HSE06 hybrid DFT gives Mg_Si-O_C in 4H-silicon carbide (4H polytype, charge +1, spin 1/2, on the hexagonal site of C and the quasi-cubic site of Si, about C1 symmetry, nucleus: Si with 4 C at 1.85 to 1.89 Å, 1.85 Å from the atom with the most spin, the lower in isotropic coupling's size of 2 such) (remark: the isotropic part lacks core polarization) an isotropic part of the ²⁹Si hyperfine tensor of 28.8 MHz and a silicon-29 dipolar hyperfine coupling constant (A∥ − A_iso)/2 of 0.43 MHz.